Simulation summary

- SrPt2As2 [P4/nmm]: r2SCAN lattice constant a 4.501 Å, lattice constant c 9.880 Å
- a-SiO₂ slab with 4.1 surface OH per nm², reaction OH* + HexSH → C6H13S* + H2O (HexSH = hexanethiol), 1.45 nm² cell, gas at 10 Pa: transition-state theory on r2SCAN+rVV10 (remark: this method missed its lab check on sticking probabilities; one patch of a glass that a learned potential made; the slab has a lower form) log10 of the net rate per site in s⁻¹, ignoring competing reactions (150 °C) -9.2, log10 of the net rate per site in s⁻¹, ignoring competing reactions (250 °C) -7.7, log10 of the net rate per site in s⁻¹, ignoring competing reactions (350 °C) -6.7, log10 of the net rate per site in s⁻¹, ignoring competing reactions (450 °C) -5.9
- m-ZrO₂, Te_{O}, on the O site with 4 Zr neighbours at a mean 2.21 Å, net spin 0 μB at charge +6 and 1 μB at charge +5: HSE06 (remark: it has rearranged away from the named sites; one charge is never the lowest (negative U); an unsure charge correction; one vibration describes it poorly; such barriers missed their lab check, and real ones can be far lower) classical capture barrier from the configuration-coordinate curves (electron capture at charge +6) 1.81 eV, Marcus capture barrier (electron capture at charge +6) 0.45 eV
- gaseous GeCl4: PBE0-D3(BJ) dipole moment 0.00 D, HOMO energy -9.67 eV, computed HOMO-LUMO gap 7.15 eV, zero-point energy 15.0 kJ/mol, standard entropy at 298 K 348 J/(mol K), harmonic wavenumber of the strongest infrared band 456 cm-1